Q: What does TASK give for a C vacancy near the interface of SiO2 on 4H-SiC(11-20) (6.8 Å into the 4H-SiC from interface 2, at a site bonded to 4 Si) (remark: one site in one model; shallow levels aren't counted)?
A: The stable charge with the Fermi level at the VBM of 4H-SiC is 2 e and the stable charge with the Fermi level at the CBM of 4H-SiC is -2 e.